DFT results

r²SCAN+rVV10 run on pristine iridium (111) substrate, surface Ir atom (bonded to 9 Ir, and to C and Ru of the adsorbate; 0.2 Å above the adsorbate-free surface's top heavy atom; one of 2 alike) beside intact adsorbed RuCp2, 0.98 nm⁻² coverage (remark: partly dissociated, with a bond stretched by over 18%; at best metastable, as a reacted form is lower) finished: minimum bond distance r_min(Ir–Ir) = 2.72 Å, longest Ir-Ir bond distance = 2.83 Å, iridium–carbon bond distance to the adsorbate = 2.19 Å, iridium–ruthenium bond distance to the adsorbate = 2.67 Å